Computed values

PBEsol gives ZnCaOSe (P6_3mc) (on the lattice of CaZnOS) a lowest optical phonon at the zone centre (negative if imaginary) of 63.69 cm⁻¹.